Simulation summary

crystal & system & functional & lowest of the three H normal-mode frequencies in a rigid host [1/cm] & vibrational wavenumber of H in the frozen host (intermediate mode of three) [1/cm] & highest of the three H normal-mode frequencies in a rigid host [1/cm] \\
\hline
atomic H on the Si-terminated hexagonal MoSi2(10-11) surface & weakest-bound of 7 H_ads per cell (9.8 nm⁻²), lowest-energy site, the rest coadsorbed & rev-vdW-DF2 & 465 & 574 & 1783 \\